Computed values

HSE06 gives FeMn2S4 (space group Cm) (remark: doubtful: the average over energy may be far from the value at the Fermi level itself, and can even change the other way) a density of states within about 0.4 eV of the Fermi energy of 0.176 states/eV per atom.

HSE06 predicts that Sr2Pt4NiGa3 (space group P-4m2) has a density of states within about 0.4 eV of the Fermi energy of 0.366 states/eV per atom.

r2SCAN predicts that CuSc6Se2 (space group P-62m) has a density of states within about 0.4 eV of the Fermi energy of 1.015 states/eV per atom, a GH of 48.60 GPa, an aggregate Young's modulus Y (VRH) of 121.3 GPa, a C11 of 140.5 GPa, a C12 of 61.28 GPa and a C13 of 49.57 GPa.

r2SCAN gives the point defect Mn_V in Fe8V4Y (space group I4/mmm) (1 of 8 replaced) (remark: doubtful) a density of states within about 0.4 eV of the Fermi energy of 0.736 states/eV per atom, a degree of spin polarisation around EF of -1.38 %, a net spin magnetisation per cell of 24.16 Bohr magnetons and a largest single-site spin moment (m_max) of 2.548 Bohr magnetons.

r2SCAN+rVV10 predicts that Hf2Fe3Sn (space group P63/mmc) has a density of states within about 0.4 eV of the Fermi energy of 0.550 states/eV per atom, a degree of spin polarisation around EF of -4.33 % and a largest single-site spin moment (m_max) of 2.323 Bohr magnetons.

PBEsol gives Al3W (space group I4/mmm) a density of states within about 0.4 eV of the Fermi energy of 0.657 states/eV per atom.

PBEsol predicts that the point defect Cu_Pd (site 1 of 2) in TiAl3-type InPd3 (1 of 24 replaced) has a density of states within about 0.4 eV of the Fermi energy of 0.501 states/eV per atom.

r2SCAN-L predicts that the point defect Mg_Si in ditantalum silicide (space group I4/mcm) (1 of 8 replaced) has a density of states within about 0.4 eV of the Fermi energy of 0.601 states/eV per atom.

r2SCAN gives Nb6Co5Rh (space group C2/m) a density of states within about 0.4 eV of the Fermi energy of 1.022 states/eV per atom.

r2SCAN-L gives a neutral Ca vacancy in CaMg6La (space group P-6m2) (48-atom cell) a density of states within about 0.4 eV of the Fermi energy of 0.716 states/eV per atom.

HSE06 gives Ag2Pt5Rh2 (space group Imm2) a density of states within about 0.4 eV of the Fermi energy of 0.908 states/eV per atom and an E_mix (ref. Rh4Pt5 and Ag4Pt5, both I4/mmm) of 89.24 meV atom⁻¹.

HSE06 gives a neutral In vacancy in In4NPAs2 (space group P-42m) (32-atom cell) a density of states within about 0.4 eV of the Fermi energy of 0.274 states/eV per atom.

OFR2 predicts that Ti substituting for Ir (site 1 of 2) in TaIr (space group Pmma) (1 in 12) has a density of states within about 0.4 eV of the Fermi energy of 0.789 states/eV per atom.

LDA predicts that La2MgSi2 (space group P4/mbm) has a density of states within about 0.4 eV of the Fermi energy of 0.466 states/eV per atom.

PBEsol predicts that a neutral Cr vacancy in HfCrAl6 (space group P4/mmm) (32-atom cell) has a density of states within about 0.4 eV of the Fermi energy of 0.374 states/eV per atom, a degree of spin polarisation around EF of 5.73 %, a net spin magnetisation per cell of 3.62 Bohr magnetons and a largest single-site spin moment (m_max) of 1.852 Bohr magnetons.

HSE06 predicts that Al4CoPt3 (space group R3) has a density of states within about 0.4 eV of the Fermi energy of 0.394 states/eV per atom and an E_mix (ref. PtAl and CoAl, both P213) of 50.19 meV atom⁻¹.

HSE06 gives Zr substituting for Ta in TaPd (space group P4/nmm) (1 in 16) a density of states within about 0.4 eV of the Fermi energy of 0.373 states/eV per atom.

PBEsol predicts that the point defect Vac_Zr[0] (site 2 of 4) in CMo4N7Zr4 (space group Pm) (32 atoms/cell) has a density of states within about 0.4 eV of the Fermi energy of 0.355 states/eV per atom.

r2SCAN+SOC predicts that Ge3PdSr (space group I4mm) has a density of states within about 0.4 eV of the Fermi energy of 0.319 states/eV per atom.

r2SCAN predicts that a neutral Ni vacancy (site 2 of 3) in CrNi7 (space group P4/mmm) (32-atom cell) has a density of states within about 0.4 eV of the Fermi energy of 1.282 states/eV per atom, a degree of spin polarisation around EF of -18.91 %, a net spin magnetisation per cell of 26.46 Bohr magnetons and a largest single-site spin moment (m_max) of 2.692 Bohr magnetons.

r2SCAN-L gives Nb substituting for Sc (3-fold site) in Sc3C2Sb (space group P63/mmc) (1 in 18) (remark: doubtful: the cells may differ in a second way, such as a distortion that only some of them made, so their differences needn't come from the stated change) a density of states within about 0.4 eV of the Fermi energy of 0.348 states/eV per atom.

PBEsol gives the point defect Vac_Cr[0] (site 2 of 2) in Cr3Mo5N8 (space group Pmm2) (32 atoms/cell) a density of states within about 0.4 eV of the Fermi energy of 0.512 states/eV per atom, a net spin magnetisation per cell of 0.000 Bohr magnetons and a largest single-site spin moment (m_max) of 0.000 Bohr magnetons.

HSE06 predicts that Ca3Ni7Si2 (space group C2/m) has a density of states within about 0.4 eV of the Fermi energy of 0.357 states/eV per atom.

GAM predicts that the point defect Ta_V (site 2 of 2) in Ir5MnV4 (space group P4/mmm) (x_Ta = 25%) has a density of states within about 0.4 eV of the Fermi energy of 0.975 states/eV per atom, a degree of spin polarisation around EF of 4.06 %, a net spin magnetisation per cell of 5.01 Bohr magnetons and a largest single-site spin moment (m_max) of 3.914 Bohr magnetons.

PBEsol predicts that the point defect Al_Zn in Mn2Te4Zn (space group I41/amd) (1 of 4 replaced) has a density of states within about 0.4 eV of the Fermi energy of 0.645 states/eV per atom, a degree of spin polarisation around EF of 0.58 %, a net spin magnetisation per cell of 30.71 Bohr magnetons and a largest single-site spin moment (m_max) of 3.746 Bohr magnetons.

PBEsol gives a neutral N vacancy (site 2 of 2) in Hf5TiC2N4 (space group P-3m1) (36-atom cell) a density of states within about 0.4 eV of the Fermi energy of 0.270 states/eV per atom.

r2SCAN+SOC predicts that the point defect Cd_In in InLaZn2 (space group Pmma) (1 of 8 replaced) has a density of states within about 0.4 eV of the Fermi energy of 0.409 states/eV per atom.

HSEsol predicts that the point defect In_Ag (next to 6 Ag, 2 Ba and 4 Zn) in Ag7BaZn5 (space group Cm) (1 of 14 replaced) has a density of states within about 0.4 eV of the Fermi energy of 0.298 states/eV per atom.

rev-vdW-DF2+U gives Gd substituting for Ti in Ti3Sn (space group Pm-3m) (1 in 24) a density of states within about 0.4 eV of the Fermi energy of 1.432 states/eV per atom, a degree of spin polarisation around EF of 0.67 %, a net spin magnetisation per cell of 6.999 Bohr magnetons and a largest single-site spin moment (m_max) of 6.995 Bohr magnetons.

r2SCAN gives AgPt2 (space group P2/m) a density of states within about 0.4 eV of the Fermi energy of 0.879 states/eV per atom.

r2SCAN gives the point defect Al_Nb[0] in Al4Nb2Y (space group I4/mmm) (28 atoms/cell) (remark: doubtful: the average over energy may be far from the value at the Fermi level itself, and can even change the other way) a density of states within about 0.4 eV of the Fermi energy of 0.540 states/eV per atom.

vdW-DF3-opt2 gives Sb substituting for Se (site 3 of 4) in HfZr2TaSe8 (space group P2/m) (1 in 16) a density of states within about 0.4 eV of the Fermi energy of 0.292 states/eV per atom.